DFT results

Crystal; Symmetry; Method; Result
NbCoNiPt; Pmmm; r2SCAN; average volume per atom 13 Å^3/atom
monoclinic Na2CeGeTe4; #10; r2SCAN+rVV10; "zz component of the Ge electric-field-gradient tensor in its principal axis system 2.24 ×10²¹ V/m²; Ge-site field-gradient asymmetry parameter 0.27; Ge quadrupolar coupling constant CQ (absolute value) 10.6 MHz; highest ν_NQR(Ge) 1.76 MHz"
monoclinic Ba2Pt6ZnGe; #12; r2SCAN; "occupation n_5p per Ba atom 6.0; DOS-weighted average of E − EF over occupied Ba 5p states -12.97 eV; occupation n_5d per Pt atom 9.2; DOS-weighted average of E − EF over occupied Pt 5d states -2.77 eV; occupation n_3d per Zn atom 10; DOS-weighted average of E − EF over occupied Zn 3d states -7.03 eV"
tetragonal SrRu2AsP; #107; r2SCAN; "occupation n_3p per P atom 3.6; DOS-weighted average of E − EF over occupied P 3p states -4.55 eV"